DFT results

r2SCAN+rVV10 gives P-62m TaN(10-10) covered by R-3m MoB2(10-14) a W_sep of 3.34 J m-2, a minimum interfacial distance of 1.59 Å and a work function difference (film minus the substrate) of 0.29 eV.

DFT-r2SCAN gives Ni1 Pt1 Rh1 Sc1 [Pmmm] a Vzz at the Pt nucleus of -14.7 ×10²¹ V/m² and an EFG asymmetry parameter η at the Pt site of 0.60.

DFT-HSE06 predicts that a H interstitial (H_i) in Cu1 Na1 S3 Ti1 [Pnma] has a transition level ε(+1/0) measured from the VBM of 0.72 eV and a transition level ε(+1/0) measured down from the CBM of 0.23 eV.

DFT-r2SCAN predicts that Ba5Ag2Sn [I4/mcm] has a resistivity–mean free path product along the worst axis of 61.3 ×10⁻¹⁶ Ω m² and a transport spin polarization of -30 %.